Simulation summary

formula; space group; theory; shortest distance from Au to its first shell of neighbours [Å]; longest distance from Au to its first shell of neighbours [Å]
monoclinic Au2P3; C2/m; DFT (PBE); 2.359; 2.365